Calculated properties

## Pd5PtLa8 (I-4), neutral La-site vacancy (V_La) (next to 3 Pd), simulation box of 28 atoms
r2SCAN+SOC results
density of states within about 0.4 eV of the Fermi level: 0.859 states/eV per atom

## Mg3Sc2Au2Zn (P-4m2)
rVV10 results
density of states within about 0.4 eV of the Fermi level: 0.532 states/eV per atom

## SnCd3S4 (P4/mmm), P replacing S (P_S) (next to 5 Cd and 1 Sn), site fraction 1/16
DFT-HSE06 results
remark: doubtful
density of states within about 0.4 eV of the Fermi level: 0.115 states/eV per atom

## ZnNi2La2 (C2/m)
OFR2 results
density of states within about 0.4 eV of the Fermi level: 0.793 states/eV per atom

## NbSc3O (R-3m)
DFT-r2SCAN results
density of states within about 0.4 eV of the Fermi level: 1.041 states/eV per atom

## Nb2Zr2C3 (R3m)
DFT-r2SCAN results
density of states within about 0.4 eV of the Fermi level: 0.466 states/eV per atom

## Nb5Te (Cmmm)
DFT-PBEsol results
density of states within about 0.4 eV of the Fermi level: 0.800 states/eV per atom

## Nb4AuZnC2 (P-6m2), neutral Zn vacancy, 32-atom cell
BLYP results
density of states within about 0.4 eV of the Fermi level: 0.574 states/eV per atom

## Co2CrTi (P4/mmm)
DFT-r2SCAN results
remark: doubtful
density of states within about 0.4 eV of the Fermi level: 0.419 states/eV per atom
spin polarisation near the Fermi level: 64.81 %
largest spin moment on one atom: 2.454 μB

## V3Ta2TiC3 (P3m1), Fe replacing vanadium (Fe_V) (site 1 of 3), site fraction 1/12
HSEsol results
density of states within about 0.4 eV of the Fermi level: 0.322 states/eV per atom

## LaAg5 (F-43m)
OFR2 results
density of states within about 0.4 eV of the Fermi level: 0.509 states/eV per atom

## V3NbTa2N6 (P-6)
DFT-r2SCAN results
density of states within about 0.4 eV of the Fermi level: 0.243 states/eV per atom

## Ga3ZnPu2 (R-3m)
DFT-PBEsol results
density of states within about 0.4 eV of the Fermi level: 1.632 states/eV per atom
spin polarisation near the Fermi level: 74.17 %
largest spin moment on one atom: 5.180 μB
energy of mixing from PuZn2 and PuGa2 in the Fd-3m structure: -26.92 meV/atom

## Ti3Zn3N (Fd-3m)
MS-PBEl results
density of states within about 0.4 eV of the Fermi level: 0.690 states/eV per atom

## Mg3IrZn8 (P3m1)
DFT-r2SCAN results
density of states within about 0.4 eV of the Fermi level: 0.256 states/eV per atom

## AlAu4Sc2Mg (R-3m), neutral Sc-site vacancy (V_Sc), simulation box of 32 atoms
r2SCAN+SOC results
density of states within about 0.4 eV of the Fermi level: 0.429 states/eV per atom

## NpAsSe (P4/nmm), neutral Se-site vacancy (V_Se), simulation box of 24 atoms
PBEsol+SOC results
density of states within about 0.4 eV of the Fermi level: 1.773 states/eV per atom
net spin moment of the cell: 27.06 μB
largest spin moment on one atom: 3.332 μB
largest orbital moment on one atom, in size: 3.085 μB

## PdHF6 (C2/m), neutral native Pd interstitial (Pd_i), simulation box of 32 atoms
rVV10 results
density of states within about 0.4 eV of the Fermi level: 0.470 states/eV per atom

## ZrTiN (C2/m), neutral N vacancy, 36-atom cell
vdW-DF2 results
density of states within about 0.4 eV of the Fermi level: 0.803 states/eV per atom

## CuNi6Co5 (Cmmm), Ga replacing Co (Ga_Co) (site 2 of 3), site fraction 1/15
DFT-r2SCAN results
density of states within about 0.4 eV of the Fermi level: 0.835 states/eV per atom
spin polarisation near the Fermi level: -65.89 %
net spin moment of the cell: 37.68 μB
largest spin moment on one atom: 2.021 μB

## Zr5Pb3Sb (P63/mcm), neutral Pb-on-Zr antisite (8-fold site), 36-atom cell
DFT-HSE06 results
density of states within about 0.4 eV of the Fermi level: 0.443 states/eV per atom

## PdBa6N (R-3), S replacing N (S_N), site fraction 1/4
DFT-HSE06 results
density of states within about 0.4 eV of the Fermi level: 0.816 states/eV per atom

## GaZnAg3Mg (P2_1/m)
DFT-r2SCAN results
density of states within about 0.4 eV of the Fermi level: 0.244 states/eV per atom

## Zr5HfN6 (P-6m2), Mo replacing Zr (Mo_Zr) (site 1 of 3), site fraction 1/20
DFT-HSE06 results
density of states within about 0.4 eV of the Fermi level: 0.208 states/eV per atom